Calculations on GdTi6Sn4 (space group R-3m) with r2SCAN yield a magnetic moment per atom of 0.05 μB/atom.
Calculations on NiAs-type MgPo with HSEsol yield a magnetic moment per atom of 0.00 μB/atom.
With PBE, we obtain for Ag2Cu2O3 (space group I41/amd, No. 141) a magnetic moment per atom of 0.00 μB/atom.
With r2SCAN+rVV10, we obtain for LiBaBi (space group P-6m2, No. 187) a magnetic moment per atom of 0.00 μB/atom.
With r2SCAN+U, we obtain for Mn3Cr4O12 (space group R3c) a magnetic moment per atom of 1.11 μB/atom.
Calculations on MnVO4 (space group I41md, No. 109) with r2SCAN+rVV10 yield a magnetic moment per atom of 0.67 μB/atom.
Calculations on CsMgBi (space group P4/nmm, No. 129) with HSEsol yield a magnetic moment per atom of 0.00 μB/atom.
With r2SCAN+rVV10, we obtain for CsVF3 (space group R-3m, No. 166) a magnetic moment per atom of 0.00 μB/atom.
Calculations on SrLaAgH6 (space group I4mm, No. 107) with r2SCANh yield a magnetic moment per atom of 0.00 μB/atom.
Calculations on Hf6Co23 (space group Fm-3m, No. 225) with r2SCAN (remark: the magnetic order is undecided) yield a magnetic moment per atom of 1.15 μB/atom. In experiments on it, the saturation moment per atom is 0.523 μB (Th6Mn23 type).
Calculations on AgNiMn3O8 (space group R-3m, No. 166) with r2SCAN+U yield a magnetic moment per atom of 0.77 μB/atom.
With r2SCAN, we obtain for ScCuSi2 (space group P4/nmm, No. 129) a magnetic moment per atom of 0.00 μB/atom.
With PBE, we obtain for ReB (space group Pmma, No. 51) a magnetic moment per atom of 0.00 μB/atom.
With r2SCAN+rVV10, we obtain for Tl3PbCl5 (space group P41, No. 76) a magnetic moment per atom of 0.00 μB/atom.
Calculations on BaReF6 (space group R-3m) with r2SCAN yield a magnetic moment per atom of 0.38 μB/atom.
With HSE06, we obtain for Bi3OF7 (space group Cm) a magnetic moment per atom of 0.00 μB/atom.
Calculations on CH3O2N3S (space group P-1, No. 2) with r2SCAN+D4 yield a magnetic moment per atom of 0.00 μB/atom.
With r2SCAN+rVV10, we obtain for FeZrI3Cl3 (space group R3, No. 146) a magnetic moment per atom of 0.00 μB/atom.
Calculations on Zr8O3 (space group I4/mmm, No. 139) with r2SCAN yield a magnetic moment per atom of 0.00 μB/atom.
Calculations on KNi2Ge2 (space group I4/mmm, No. 139) with r2SCAN yield a magnetic moment per atom of 0.00 μB/atom.
With r2SCAN, we obtain for Pd5SbP (space group P4/mmm) a magnetic moment per atom of 0.00 μB/atom.
Calculations on LuRhGe2 (space group Pnma) with r2SCAN yield a magnetic moment per atom of 0.00 μB/atom.
Calculations on CaVF7 (space group Imma, No. 74) with r2SCAN+rVV10 yield a magnetic moment per atom of 0.00 μB/atom.
With r2SCAN+rVV10, we obtain for CrWO4 (space group C2/m) a magnetic moment per atom of 0.00 μB/atom.